DFT results

intermetallic Fe$_{2}$Sn$_{13}$ (P$\bar{1}$, #2) / DFT-PBEsol / DOS near E$_{F}$ (about ±0.4 eV) 0.533 states/eV per atom / arithmetic mean of the Voigt and Reuss shear moduli 19.01 GPa / E$_{Hill}$ 51.61 GPa / VRH Poisson's ratio 0.357 / speed of sound (longitudinal, polycrystalline) 3.410 km s⁻¹ / transverse sound velocity v$_{t}$ of the polycrystalline aggregate 1.608 km s⁻¹
ZrPt4S5Se5 (Cm) / PET-OMat-S+D3(BJ) (machine-learned potential) (remark: doubtful: it relaxed to a cell whose proportions differ from the given one's by over 8%) / heat of formation -0.62 eV atom⁻¹